First-principles data

## ZrO₂ with the monoclinic P21/c structure and 6.25% cationic substitution by Si, on a (001) polar-phase template at +3% epitaxial strain, in its own energetically favored orientation, one Zr₃₀Si₂O₆₄ quasirandom configuration
r2SCAN+rVV10 results
angle between the a and c axes of the monoclinic cell (β): 100.2 degrees
cell volume normalized per cation site: 35.78 Å3
average in-plane normal stress, (σ1 + σ2)/2, tension positive: 5.5 GPa

## gas-phase dissociative electron attachment e⁻ + YCl2(OEt) → YCl2 + OEt⁻
ωB97M-V//ωB97X-D3(BJ) results
remark: not checked against measurements
thermochemical threshold at 0 K: 3.49 eV

## a-GaZnO (Ga:Zn = 2:1), O atom (bonded to 3 Ga; 2.04 Å from the defect) at an O vacancy holding two H (charge +2; as one H on metal and a hydroxyl; the missing O was bonded to 3 Ga; nearest metals Ga at 1.6 Å, Ga at 2.0 Å, Ga at 2.3 Å, Zn at 3.1 Å and Ga at 3.2 Å)
r2SCAN results
remark: such values missed their lab check; a learned potential made the glass
¹⁷O C_Q: 5.15 MHz
asymmetry parameter η of the electric field gradient tensor: 0.09

## Cl on O's site in amorphous In-Ga-Zn oxide (In:Ga:Zn = 2:3:1), at an O site originally bonded to Ga at 1.84 Å, Ga at 1.87 Å, In at 2.07 Å
HSE06 (relaxed in HSE06) results
remark: a learned potential made the glass; not checked against measurements; one site in one model; the glass itself moved as HSE06 relaxed it
energy change on filling the oxygen vacancy from ½Cl₂ (charge 0 before and +1 after, Fermi level at the conduction band edge, negative if favourable): -0.74 eV
energy change on filling the oxygen vacancy from ½Cl₂ (charge +2 before and +1 after, Fermi level at the conduction band edge, negative if favourable): -2.44 eV